DFT results

At the DFT (r2SCAN) level, a two-dimensional (2D) nanosheet of PbO shows an ionization energy of 4.97 eV.
At the PET-OMat-S (machine-learned potential) level, Ti₂PtNiSi₄ (space group Pm, monoclinic) shows a volume of 14.9 Å³/atom.
According to PET-OMat-S (machine-learned potential), TiCuAl₂ (space group Pmn2₁, orthorhombic) has a bulk modulus of 111 GPa.
At the DFT (PBEsol) level, a two-dimensional (2D) nanosheet of CdPbO₂ (-1% equibiaxial in-plane strain) shows a hole mass (harmonic mean over directions) of 0.597 m_e, an energy relative to the unstrained cell of 1.861 meV/atom and a mean in-plane stress, positive in tension of -0.622 N/m.
According to DFT (r2SCAN), ThPdSn (space group F4̄3m, cubic) has a formation energy of -0.96 eV/atom.
At the PET-OMAD-S (machine-learned potential) level, InBP₂ (space group R3m, rhombohedral) (-2.4% biaxial strain parallel to (0001)) shows an energy relative to the unstrained cell of 9.157 meV/atom and a mean in-plane stress, positive in tension of -3.425 GPa.
According to EAM (force field), Pt₃Pd (space group Cmmm, orthorhombic) (uniaxial [100] strain of +1%) has an energy relative to the unstrained cell of 0.827 meV/atom and a uniaxial stress, positive in tension of 1.724 GPa.
According to DFT (PBE), Ba₂AlNbO₆ (space group Fm3̄m, cubic) has a volume of 13.0 Å³/atom.